formula	case	functional	portion of the band attributable to the stated motion [%]
Q³ α-cristobalite SiO2(101) surface (4.9 SiOH nm⁻²)	band of the bend of OH bonded to Si (mixed with the motion of the slab's own bonds; Si-O stretch of OH bonded to Si; 2 modes per cell) at the reacting site before the step O-H* + SiH2I2 → O-SiH2I* + HI, cell area 1.6 nm²	r2SCAN+rVV10	54